Mg₂Zn₃SSe₄ [R3m] by LAK (remark: doubtful: it includes the strain energy of another functional's geometry) -> formation energy -1.1 eV per atom
potassium ytterbium diselenide (KYbSe₂) [P6₃/mmc] by PET-OMat-S (machine-learned potential) -> formation energy -1.7 eV per atom
HfW₃Se₅Te₃ [P3m1] by rVV10 -> formation energy -0.2 eV per atom
Rb₄AuH₃ [Fmmm] by DFT (PBEsol) -> formation energy -0.1 eV per atom
MgMnRh₂ [R-3m] by DFT (r2SCAN) -> formation energy -0.5 eV per atom
ZrSn2S6 [P-31m] by DFT (LDA) (remark: doubtful: it includes the strain energy of another functional's geometry) -> formation energy -0.8 eV per atom
Hf₃VFe₄ [P4/mmm] by SevenNet-l3i5 (machine-learned potential) -> formation energy -0.3 eV per atom
Hf₃SnC₄ [Pm] by LAK (remark: doubtful: it includes the strain energy of another functional's geometry) -> formation energy 0.3 eV per atom
WSn₃S₅Se₃ [Cm] by DFT (r2SCAN) -> formation energy -0.4 eV per atom
Mn3Si [Fm-3m] by SCAN+rVV10 -> formation energy -0.1 eV per atom [measured: formation enthalpy -103 kJ/mol (298 K)]
BaCdO₂ [P4/mmm] by DFT (PBEsol) -> formation energy -1.6 eV per atom
TaMo₃Rh₂Co₂ [Fmm2] by r²SCAN+rVV10 (remark: doubtful: it includes the strain energy of another functional's geometry) -> formation energy -0.1 eV per atom
NaBaHfNbO₆ [F-43m] by DFT (LDA) (remark: doubtful: it includes the strain energy of another functional's geometry) -> formation energy -3.3 eV per atom
NiCuAl₄ [P3m1] by DFT (LDA) (remark: doubtful: it includes the strain energy of another functional's geometry) -> formation energy -0.2 eV per atom
HfZr₂Pt₄Ge₂Si₂ [Immm] by PET-OMat-S (machine-learned potential) -> formation energy -0.9 eV per atom
Ag₂YGaGeO₆ [C2] by DFT (LDA) (remark: doubtful: it includes the strain energy of another functional's geometry) -> formation energy -1.9 eV per atom